Calculated properties

VP4 (space group C2/c) by PET-OMAD-S (machine-learned potential) → heat of formation -0.43 eV per atom
ZrIrP (space group P-62m), (10-10) slab, 5.5 Å film by PBEsol → vacuum work function 3.64 eV
NiPdZn10 (space group Imm2) by PBEsol → heat of formation -0.18 eV per atom
AuInSn2 (space group R3m), (11-20) slab, 4.3 Å film by r2SCAN → vacuum work function 4.32 eV
ordered ZrI0.5Cl0.5Br2 (space group Amm2) by r²SCAN+D3(BJ) → mean interatomic distance between chlorine and its 2 nearest neighbouring atoms 2.586 angstrom
WPt6Zn (space group P4/mmm) by AM05 → density of states N(E) averaged over approximately E_F ± 0.4 eV 0.575 states/eV per atom
SrHfZr2N4 (space group R3m) by r2SCAN → a-axis length 3.284 angstrom, unit-cell parameter c 33.64 angstrom
Hf2V3Co (space group R-3m), neutral Hf-on-V antisite, 24-atom cell by r2SCAN → avg. 1NN radial relaxation around the defect (+ outward, − inward) 0.085 angstrom, maximum change in position of a host atom 0.104 angstrom
CuBi (space group Pmma) by r²SCAN+D3(BJ) → heat of formation 0.10 eV per atom
AuAsO4 (space group I-4), (100) slab, 15.1 Å film by HSEsol+SOC → theoretical VBM–CBM gap 3.36 eV
MgNi9Sb2 (space group P4/mmm) by r2SCAN → density of states N(E) averaged over approximately E_F ± 0.4 eV 0.584 states/eV per atom, DOS spin polarization near E_F -18.70 %, max. atomic spin moment m_s 0.533 Bohr magnetons
lacunar spinel Nb4GaS8, neutral sulfur vacancy defect (VS) (4-fold site), 26-atom cell by PBEsol → density of states N(E) averaged over approximately E_F ± 0.4 eV 0.426 states/eV per atom
ordered CoSe1.75S0.25 (space group R3) by SevenNet-0 (machine-learned potential) → average volume per atom 16.4 Å³ per atom
Mg2MnO3 (space group Immm) by PBEsol+DMFT → maximum dynamically screened moment of a d shell in the paramagnetic state 4.833 Bohr magnetons, maximum instantaneous local moment of a d shell 4.850 Bohr magnetons
ordered Sr0.25Ca0.75O (space group Pm-3m), sodium on the strontium site (NaSr), 1 in 4 by HSE06 (remark: doubtful: the run may have ended in a false, metastable or unconverged electronic or spin state) → theoretical largest E_g near the Fermi energy 4.679 eV, max. atomic spin moment m_s 0.144 Bohr magnetons
ScB4 (space group P4/mbm), (100) slab, 10.4 Å film by r2SCAN → average nearest-neighbor distance 1.814 angstrom, film thickness (nucleus to nucleus) 9.417 angstrom, min. internuclear distance 1.571 angstrom
La2CuGa4Al3 (space group P-4m2), neutral lanthanum vacancy defect (VLa), 30-atom cell, from the pure elements by N12 (remark: doubtful: it includes the strain energy of another functional's geometry) → defect formation energy 4.71 eV
MgScGaSe4 (space group P222) by HSE06 → heat of formation -1.22 eV per atom
Sr6AlSb2 (space group P-62m), (10-10) slab, 22.4 Å film by PBEsol → vacuum work function 2.61 eV
Ni5In3Sn2 (space group Cmcm) by PET-OMat-S (machine-learned potential) → polycrystalline shear modulus in the Voigt-Reuss-Hill approximation 51.42 GPa, polycrystalline Young's modulus (Hill) 134.0 GPa, Poisson's ratio (Voigt–Reuss–Hill average) 0.303, polycrystalline P-wave velocity 4.529 km s⁻¹, aggregate shear-wave velocity V_S 2.408 km s⁻¹, elastic-constant Debye temperature T_D 315.4 K
TaW3Se6Te2 (space group Pmm2), Bi substituting for Se (site 1 of 3), 8.33% Bi by HSE06+D3(BJ) → density of states N(E) averaged over approximately E_F ± 0.4 eV 0.321 states/eV per atom
ZnPS3, neutral P vacancy in a sheet, 30-atom cell by r2SCAN (remark: doubtful) → ionisation energy 5.44 eV
TlSe-type KInS2, silicon on the indium site (SiIn), 1 in 8 by r²SCAN+rVV10 → theoretical largest E_g near the Fermi energy 2.553 eV, theoretical energy separation between the highest filled and lowest empty states 0.000 eV
Cu2P, (111) film, about 12 Å thick by LDA → density of states N(E) averaged over approximately E_F ± 0.2 eV 0.439 states/eV per atom